Calculated properties

a C vacancy near the interface of SiO2 on 4H-SiC(11-20), 6.8 Å into the 4H-SiC from interface 2, at a site bonded to 4 Si
functional: HISS
remark: one site in one model; shallow levels aren't counted
stable charge state at the VBM of 4H-SiC: 2 e
q(E_F = E_C), 4H-SiC: -2 e

interface-adjacent O vacancy in the Al₂O₃/4H-SiC(0001) heterostructure, 0.5 Å into the amorphous Al2O3 from interface 2, the C face, (000-1), of 4H-SiC against Al2O3, at a site bonded to 1 Al + 1 C
functional: r2SCAN
remark: one site in one model; shallow levels aren't counted
stable charge state at the VBM of 4H-SiC: 0.00 e
q(E_F = E_C), 4H-SiC: -2 e